Calculated properties

With r2SCAN+D3(BJ), we obtain for a neutral F-site vacancy (V(F)) in cubic SrF2 (24-atom simulation cell) a net spin moment of the cell of 1 μB and a largest spin moment on one atom of 0.029 μB. Calculations on substitutional Ga on the Cd site (Ga(Cd)) in tetragonal Cr2CdSe4 in I41/amd (1 in every 4 substituted) with r2SCAN meta-GGA (remark: doubtful: the moment doesn't fit the electron count, so bands are partly filled on this k-mesh) yield a net spin moment of the cell of 24.89 μB and a largest spin moment on one atom of 3.265 μB. Calculations on a neutral C-site vacancy (V(C)) (site 2 of 5) in rhombohedral SnSi4C5 in R3m (40-atom simulation cell) with DFT (PBEsol) (remark: doubtful: the moment doesn't fit the electron count, so bands are partly filled on this k-mesh) yield a net spin moment of the cell of 1.127 μB and a largest spin moment on one atom of 0.174 μB. With PBE+D4, we obtain for a neutral Bi interstitial (Bi(i)) in tetragonal Bi2LuO4Cl in P4/mmm (32-atom simulation cell) a net spin moment of the cell of 0.999 μB and a largest spin moment on one atom of 0.771 μB. Calculations on a neutral Ge-site vacancy (V(Ge)) in rhombohedral SnMg2GeO6 in R3 (40-atom simulation cell) with revTPSS yield a net spin moment of the cell of 4 μB and a largest spin moment on one atom of 0.512 μB. With DFT (PBE), we obtain for a neutral P vacancy (site 3 of 3) in InAl4P3As2 in Cm (30-atom cell) (remark: doubtful) a net spin moment of the cell of 0.332 μB and a largest spin moment on one atom of 0.024 μB. With DFT (PBE), we obtain for substitutional Fe on the W site (Fe(W)) in 2H-WS2 in P63/mmc (1 in every 8 substituted) a net spin moment of the cell of 2 μB and a largest spin moment on one atom of 2.046 μB. With DFT (PBEsol), we obtain for a neutral As-site vacancy (V(As)) (site 1 of 4) in trigonal AlGa3As4 in P3m1 (32-atom simulation cell) (remark: doubtful: the moment doesn't fit the electron count, so bands are partly filled on this k-mesh) a net spin moment of the cell of 0.667 μB and a largest spin moment on one atom of 0.039 μB. With PBE+D3(BJ), we obtain for Bi substituting for Si (site 2 of 2) in α-Si3N4 in P31c (1 in 12) (remark: doubtful) a net spin moment of the cell of 0.500 μB and a largest spin moment on one atom of 0.078 μB. With PBE+D3(BJ), we obtain for Al substituting for Ge in Li2GeO3 in Cmc21 (1 in 6) a net spin moment of the cell of 0.999 μB and a largest spin moment on one atom of 0.338 μB. Calculations on substitutional La on the Ba site (La(Ba)) in trigonal SrBa2O3 in P-3m1 (dopant: La, 12.5%) with LAK (remark: doubtful) yield a net spin moment of the cell of 0.019 μB and a largest spin moment on one atom of 0.002 μB. With DFT-LDA, we obtain for substitutional Zn on the Ga site (Zn(Ga)) in trigonal GaScYN3 in P3m1 (1 in every 4 substituted) (remark: doubtful) a net spin moment of the cell of 0.295 μB and a largest spin moment on one atom of 0.027 μB.